Task: estimate the HSEsol result for the (001) surface of Ni2Cu in C2/c (10.1 Å film) (remark: doubtful: the cells may be in different spin or electronic states, so their differences needn't come from the stated change).
Answer: work function 4.42 eV

Task: estimate the HSE06 hybrid DFT result for Al-site Zn in AlBP₂ in Pmn2₁ (1/8 substitution) (remark: doubtful: it includes the strain energy of another functional's geometry).
Answer: substitution energy E_sub 1.12 eV